- amorphous-phase InGaZnO4, Ga atom (bonded to 4 O; 3.82 Å from the defect) at an O vacancy (charge +2; the missing O was bonded to 2 Ga and 1 Zn; nearest metals Zn at 1.9 Å, Ga at 2.1 Å, Ga at 2.7 Å, In at 3.6 Å and Ga at 3.8 Å): r2SCAN (remark: such values missed their lab check; a learned potential made the glass; includes a lasting rearrangement of the glass) quadrupole coupling C_Q of ⁷¹Ga -14.5 MHz, field-gradient asymmetry η 0.74